Computed values

[HSE06 (partly with r2SCAN force constants) + T-matrix and Boltzmann transport] aluminium nitride (AlN), point defect Sb_Al, charge -2, no free-carrier scattering, 1e20 defects/cm³, averaged over directions (remark: the same calculation in r2SCAN missed its lab check on dopants that give free carriers; the defect's scattering is probably a little low; from a small supercell, whose images affect the defect strongly): phonon heat conductivity at a temperature of 200 K = 103 W/(m·K), phonon heat conductivity at a temperature of 400 K = 68.9 W/(m·K), phonon heat conductivity at a temperature of 600 K = 54.0 W/(m·K)
[RPBE//r2SCAN+rVV10] hydrogen-passivated Si(100)-2×1 surface with one hydrogen atom on each dimer atom, etch step H2O2(g) → H2O (near the surface, with no covalent bond to it) + O (on the site's own Si and its neighbour Si), with the surface's Si-Si parted (the first reaction of H2O2 near the Si-O back bond of (*O)(*Si)(*SiH)SiH; O inserted in one of its back bonds), 1.18 nm² cell (remark: r2SCAN+rVV10 missed its lab check on barriers; another bond may react more easily): activation barrier relative to the adsorbed reactants = 0.47 eV, ETS (relative to separated reactants) = 0.55 eV, Ea (reverse) = 5.44 eV, effective barrier (largest energy rise from an earlier to a later state along the pathway) = 0.55 eV
[PBEsol at r2SCAN's lattice] β-trisilicon tetranitride, P_Si-C_Si pair, charge -1, C1 symmetry, local vibrational mode: the highest of 5, mainly a stretch of N-P: wave number within the harmonic approximation = 1277 cm^-1
[PBE0-D3(BJ)//ωB97X-D3(BJ)] the gas-phase dissociative electron attachment e⁻ + LuMe3 → LuMe2 + CH3⁻ (remark: not checked against measurements): thermochemical onset at 0 K = 2.78 eV
[hybrid DFT (HSE06)] Ce-doped m-Hf₀.₅Zr₀.₅O₂ (P21/c), 12.5 cat% Ce, stress-free, one quasi-random Hf14Zr14Ce4O64 cell (remark: not checked against measurements): ε∞ (mean) = 4.51
[LAK on r2SCAN geometries] amorphous InGaZnO₄, Ga atom (bonded to 4 O; 3.85 Å from the defect) at an O vacancy holding one H (charge +1; as H on metal; the missing O was bonded to 3 In and 1 Zn; nearest metals In at 2.1 Å, In at 2.3 Å, In at 2.4 Å, Zn at 2.4 Å and Zn at 3.0 Å) (remark: such values missed their lab check; a learned potential made the glass): C_Q (e²qQ/h) of ⁷¹Ga = -12.1 MHz
[r2SCAN+rVV10] bare Ru(0001) slab, reaction RuO4 → RuO3* + O* at a full inhibitor layer of hexanethiol (bound by HexSH → C6H13S* + ½ H2; 5.7 per nm²), less one molecule per cell,, 1.57 nm² cell (remark: not checked against measurements): reaction energy with the products still adsorbed, referenced to the separated reactants = -4.53 eV
[HSE06-D3(BJ)//r2SCAN+rVV10] CaF₂ surface with (111) orientation, reaction Ca* + 2 F* + SiCl4(g) → Ca vacancy + CaFCl(g) + SiFCl3(g) at a top Ca atom (originally bonded to 7 F), 1.52 nm² cell (remark: r2SCAN+rVV10 missed its lab check on which materials etch): overall reaction energy per atom removed = 5.69 eV